Simulation summary

Within hybrid DFT (HSE06), a-InGaZnO4 with interstitial H (168-atom sample no. 1, Fermi level at the conduction band minimum, against ½H2) (remark: a learned potential made the glass; the activation energy is too high, to judge by measurements) is found to have a lowest formation energy plus long-range migration barrier (charge +1) of 0.31 eV.
H at an interstitial site in amorphous In-Si-Zn oxide (In:Si:Zn = 3:1:2 at. ratio) (mean over samples, Fermi level at the conduction band minimum, against ½H2) was studied in DD-PBE0 (remark: a learned potential made the glass; the activation energy is too high, to judge by measurements on In-Ga-Zn oxides), where its lowest formation energy plus long-range migration barrier (charge +1) equals 0.66 eV.
H interstitial in amorphous In-Ga-O (In:Ga = 1:2) (180-atom sample no. 2, Fermi level at the conduction band minimum, against ½H2) was studied in hybrid DFT (HSE06) (remark: a learned potential made the glass; the activation energy is too high, to judge by measurements), where its lowest formation energy plus long-range migration barrier (charge +1) equals 0.42 eV.
H interstitial in amorphous In-Sn-O (In:Sn = 9:1) (153-atom sample no. 4, Fermi level at the conduction band minimum, against ½H2) was studied in DD-PBE0 (remark: a learned potential made the glass; the activation energy is too high, to judge by measurements on In-Ga-Zn oxides), where its lowest formation energy plus long-range migration barrier (charge +1) equals 0.01 eV.
Within DFT (r2SCAN), H interstitial in amorphous In-Si-O (In:Si = 5:1) (155-atom sample no. 6, Fermi level at the conduction band minimum, against ½H2) (remark: a learned potential made the glass; the activation energy is too high, to judge by measurements on In-Ga-Zn oxides) is found to have a lowest formation energy plus long-range migration barrier (charge +1) of 0.02 eV.
interstitial H in amorphous Ga-Zn oxide (Ga:Zn = 1:1) (162-atom sample no. 2, Fermi level at the conduction band minimum, against ½H2) was studied in HSE06 (relaxed in HSE06) (remark: a learned potential made the glass; the activation energy is too high, to judge by measurements), where its lowest formation energy plus long-range migration barrier (charge +1) equals 0.83 eV.